DFT results

Compound	Space group	System	Method	Remark	Activation energy for Nb-vacancy-mediated diffusion at equilibrium under Nb-rich conditions, referenced to the most stable site [eV]	Equilibrium activation energy Q for diffusion via Nb vacancies in the Si-rich limit, measured from its lowest-energy site [eV]
niobium disilicide (NbSi<sub>2</sub>)	P6<sub>2</sub>22	Ti dissolved, element-rich limits at μ<sub>i</sub> = μ<sub>i</sub>(pure element) or where a vacancy formation energy reaches zero, other compounds neglected	optB86b-vdW on r2SCAN geometries	the same calculation in r2SCAN missed its lab check; this route is in doubt	8.20	6.60